Simulation summary

Compound, System, Theory, Remark, Result
gaseous ZrCl2, name: zirconium dichloride, ωB97X-D3(BJ), -, Zr–Cl interatomic distance (central atom to ligand) 2.353 Å; angle between two Zr–Cl bonds 146 °
transition state for the gas-phase ligand-exchange reaction ZrCl4 + SiH(CH3)3 → ZrHCl3 + SiCl(CH3)3, singlet PES, ωB97X-D3(BJ), -, d(Zr–Cl) of the breaking bond 2.51 Å; MBO of the breaking Zr–Cl bond 0.62; d(Si–H) of the breaking bond 1.76 Å; MBO of the breaking Si–H bond 0.35; r(Zr–H) for the bond being formed 1.88 Å; MBO of the forming Zr–H bond 0.56
gaseous ZrCl3(OCH2CF3), -, PBE0-D3(BJ), -, "Zr-Cl bond distance, center to ligand 2.330 Å; Zr-O bond distance, center to ligand 1.883 Å; IAO net atomic charge on the central zirconium atom 1.37 e; QTAIM atomic charge q(Zr) at the central atom 2.46 e"
gas-phase proton-transfer reaction ZrCl4 + N2H4 → Zr(NH2NH)Cl3 + HCl, -, ωB97X-D3(BJ), -, internuclear separation of the reacting Zr–Cl bond in the first reactant 2.31 Å; Mayer bond order of the reacting Zr-Cl bond in the first reactant 1.12; Zr Hirshfeld charge (first reactant) 0.63 e; d(H–N) of the reacting bond in the second reactant 1.02 Å; Mayer bond index for the H-N bond that reacts in the second reactant 0.99
gaseous ZrCl(OMe)⁻, "doublet, anion of: chloro(methoxo)zirconium", ωB97X-D3(BJ), -, distance between the zirconium and chlorine atoms 2.455 Å; distance between the zirconium and oxygen atoms 1.949 Å; angle between the Zr–Cl and Zr–O bonds 179 °
gaseous ZrCl(NMe2), name: chloro(dimethylamido)zirconium, ωB97X-D3(BJ), a ground state's spin is unsure, distance between the zirconium and chlorine atoms 2.374 Å; distance between the zirconium and nitrogen atoms 2.008 Å; angle between the Zr–Cl and Zr–N bonds 131 °
gaseous ZrCl(NMe2)⁺, "doublet, cation of: chloro(dimethylamido)zirconium", ωB97X-D3(BJ), -, distance between the zirconium and chlorine atoms 2.274 Å; distance between the zirconium and nitrogen atoms 1.931 Å; angle between the Zr–Cl and Zr–N bonds 107 °
gaseous ZrClBr3, name: tribromochlorozirconium, ωB97X-D3(BJ), -, distance between the zirconium and chlorine atoms 2.307 Å; Zr–Br interatomic distance (central atom to ligand) 2.453 Å; minimum bond angle θ(Br–Zr–Br) 109 °; largest Br–Zr–Br bond angle 110 °; smallest angle subtended at zirconium by its bromine and chlorine neighbours 109 °; largest bromine–zirconium–chlorine bond angle 110 °